## dissociation of adsorbed MoF2 into adsorbed MoF and F on I-precovered Mo(110) (6.2 I atoms per nm²), slab area 1.12 × 10⁻¹⁴ cm² per cell
RPBE//rev-vdW-DF2 results
remark: the saddle has no imaginary mode on a rigid slab
activation energy (E_a) relative to the adsorbed reactant state: 0.54 eV
E_a of the reverse step, with the products adsorbed apart as the reference: 0.66 eV
E_TS(covered) − E_TS(clean), both relative to the gas phase: 1.22 eV